First-principles data

At the r2SCAN level, K2N2Ti (space group #164) (biaxially strained by +1.2% in the (0001) plane) shows a strain normal to the (0001) plane of -0.220 %.